LiMnO6Te (P312, no. 149) by r²SCAN => magnetization M 0.22 Bohr magnetons per atom